First-principles data

## PbInPuCl6 (No. 163)
r²SCAN+rVV10 results
plutonium site moment: 4.71 Bohr magnetons

## BaSr7Co2Fe6O24 (Amm2)
r²SCAN+U results
cobalt site moment: 2.78 Bohr magnetons

## Sr2MnPt3As4 (P-4m2)
r²SCAN results
manganese site moment: 4.03 Bohr magnetons

## BiCrI6 (C2)
r²SCAN+U+rVV10 results
chromium site moment: 3.19 Bohr magnetons

## Tl3CeNp3S8 (No. 166)
r²SCAN+rVV10 results
cerium site moment: 0.76 Bohr magnetons
neptunium site moment: 3.47 Bohr magnetons

## MgMn2Se4 (No. 227)
r²SCAN results
manganese site moment: 4.00 Bohr magnetons
selenium site moment: -0.10 Bohr magnetons

## CeP6N12H4 (Fmm2)
r²SCAN results
cerium site moment: 1.42 Bohr magnetons

## Lu6RuO12 (No. 148)
r²SCAN results
ruthenium site moment: 1.35 Bohr magnetons

## CaMn6Ge6 (No. 191)
r²SCAN results
calcium site moment: -0.11 Bohr magnetons
manganese site moment: 2.52 Bohr magnetons

## Rb2KPuBr6 (No. 14)
r²SCAN+U results
plutonium site moment: 4.81 Bohr magnetons

## Mn5Ge3 (No. 193)
r²SCAN results
germanium site moment: -0.18 Bohr magnetons

## CrSi4P4 (No. 1)
r²SCAN results
chromium site moment: 2.13 Bohr magnetons

## Mn8PoO16 (P-1)
r²SCAN+U results
polonium site moment: -0.05 Bohr magnetons

## CsLiIrF6 (No. 149)
r²SCAN results
iridium site moment: 0.51 Bohr magnetons

## WO(PO4) (No. 19)
r²SCAN+U results
tungsten site moment: 0.40 Bohr magnetons

## Ti2CrRu (No. 123)
r²SCAN results
titanium site moment: -0.28 Bohr magnetons
chromium site moment: 2.05 Bohr magnetons
ruthenium site moment: 0.13 Bohr magnetons

## GdInBr6 (No. 5)
r²SCAN+rVV10 results
gadolinium site moment: 6.97 Bohr magnetons

## MnPtAsO6 (No. 15)
r²SCAN+U results
manganese site moment: 3.58 Bohr magnetons

## Cu(SO2)2(PF6)2 (No. 43)
r²SCAN results
copper site moment: 0.75 Bohr magnetons

## Rb2TlNpCl6 (No. 14)
r²SCAN+U results
neptunium site moment: 3.70 Bohr magnetons

## VCrGe (No. 62)
r²SCAN results
vanadium site moment: -1.69 Bohr magnetons
chromium site moment: 2.75 Bohr magnetons
germanium site moment: -0.05 Bohr magnetons

## Na5AmNbP4 (No. 9)
r²SCAN results
americium site moment: 6.36 Bohr magnetons
niobium site moment: 0.11 Bohr magnetons

## Ti2IrAl3 (No. 194)
r²SCAN results
titanium site moment: 0.91 Bohr magnetons
iridium site moment: 0.09 Bohr magnetons

## Ba4FeTa10O30 (Imm2)
r²SCAN+U results
iron site moment: 3.53 Bohr magnetons

## BaPuO2(TeO3)2 (C2/m)
r²SCAN+rVV10 results
plutonium site moment: 1.68 Bohr magnetons

## CeIr3Si2 (No. 74)
r²SCAN results
cerium site moment: 0.85 Bohr magnetons

## Ti2Mn2RuIrSi2 (P-4m2)
r²SCAN results
titanium site moment: -0.14 Bohr magnetons
ruthenium site moment: 0.11 Bohr magnetons
iridium site moment: 0.04 Bohr magnetons

## Y3Sc3IrSi2 (No. 189)
r²SCAN results
yttrium site moment: 0.10 Bohr magnetons
scandium site moment: 0.14 Bohr magnetons
silicon site moment: -0.03 Bohr magnetons

## TaNiRhGa (No. 119)
r²SCAN results
tantalum site moment: 0.14 Bohr magnetons
nickel site moment: 0.60 Bohr magnetons
rhodium site moment: 0.21 Bohr magnetons
gallium site moment: 0.04 Bohr magnetons

## Sc3ZrRh (No. 12)
r²SCAN results
zirconium site moment: -0.03 Bohr magnetons

## FeIrTe4 (P21/c)
r²SCAN results
iridium site moment: 0.07 Bohr magnetons
iron site moment: 2.83 Bohr magnetons

## Na5CeS4 (No. 71)
r²SCAN+rVV10 results
cerium site moment: 1.00 Bohr magnetons